crystal & space group & functional & volume [Å³/atom] \\
\hline
CaInAlGe2 & P3m1 & HISS & 23.3 \\